Simulation summary

- Ti2LaBaN5 in P4/mmm, on the lattice of BaLaTi2O5: vdW-DF3-opt2 density of states within about 0.2 eV of the Fermi level 0.622 states/eV per atom
- Zr3SiP in Cmcm: r2SCAN density of states within about 0.2 eV of the Fermi level 0.672 states/eV per atom
- AlIrTcTa in P4_2/mmc: HSE06 density of states within about 0.2 eV of the Fermi level 0.057 states/eV per atom
- Sc2Te in P6_3mc: SCAN density of states within about 0.2 eV of the Fermi level 1.335 states/eV per atom